Calculated properties

At the rev-vdW-DF2//r2SCAN+rVV10 level, the reaction Hf* + 4 F* + 3 HCl(g) → Hf vacancy + HfFCl3(g) + 3 HF(g) at a top Hf atom (originally bonded to 5 F and 1 O) on non-crystalline HfO₂ with 6.7 F atoms per square nanometre (simulation cell with a 1.19 nm² cross-section parallel to the surface) (remark: r2SCAN+rVV10 missed its lab check on which materials etch; one patch of a glass that a learned potential made; the surface is metastable, as it has a lower form) shows an overall reaction energy per atom removed of 4.03 eV.
At the r2SCAN+rVV10 level, the reaction La* + 3 F* + CO(g) → La vacancy + LaF3(CO)(g) at a top La atom (originally bonded to 9 F) on LaF₃(0001) facet (simulation cell with a 1.33 nm² cross-section parallel to the surface) (remark: not checked against measurements) shows an overall reaction energy per atom removed of 5.99 eV.
At the ωB97M-V//r2SCAN+rVV10 level, the etch reaction HfF4(s) + 4 CH3OH(g) → Hf(OCH3)4(g) + 4 HF(g) of HfF₄ (bulk) in C2/c (remark: only r2SCAN+rVV10 has a lab check's verdict) shows an overall reaction energy per atom removed of 4.55 eV.
According to RPBE//r2SCAN+rVV10, the etch reaction AlF3(s) + en(g) → AlF3(en)(g) (en = ethylenediamine) of bulk AlF3 in R-3c (remark: only r2SCAN+rVV10 has a lab check's verdict) has an overall reaction energy per atom removed of 0.28 eV.
According to RPBE//r2SCAN+rVV10, the reaction Zn* + 2 F* + 2 HCOOH(g) → Zn vacancy + Zn(HCOO)2(g) + 2 HF(g) at a top Zn atom (originally bonded to 4 F and 1 O) on F-terminated wurtzite ZnO(10-10) with 11.9 F/nm² (simulation cell with a 1.34 nm² cross-section parallel to the surface) (remark: r2SCAN+rVV10 missed its lab check on which materials etch; the surface is metastable, as it has a lower form) has an overall reaction energy per atom removed of 1.24 eV.
According to r2SCAN+rVV10, the etch reaction ZrF4(s) + TMEDA(g) → ZrF4(TMEDA)(g) (TMEDA = tetramethylethylenediamine) of ZrF₄ (bulk) in C2/c has an overall reaction energy per atom removed of 0.55 eV.
At the HSE06-D3(BJ)//r2SCAN+rVV10 level, the reaction Hf* + 4 F* + 4 SiBr4(g) → Hf vacancy + HfBr4(g) + 4 SiFBr3(g) at a top Hf atom (originally bonded to already come out onto the surface, 6.3 Å from its site, and has 6 F) on fluorinated monoclinic HfO2(-111), with 18.3 F per nm² (in a rebuilt form of the surface, 1.31 nm² cell) (remark: r2SCAN+rVV10 missed its lab check on which materials etch; the surface has many rebuilt forms, and lower ones may exist; the surface is metastable, as it has a lower form) shows an overall reaction energy per atom removed of 1.44 eV.
At the ωB97M-V//r2SCAN+rVV10 level, the reaction Al* + 3 F* + 2 NH3(g) → Al vacancy + AlF3(NH3)2(g) at a top Al atom (originally bonded to 3 O and 3 F) on fluorinated α-Al2O3(0001), with 15.3 F per nm² (1.37 nm² cell) (remark: not checked against measurements) shows an overall reaction energy per atom removed of 1.96 eV.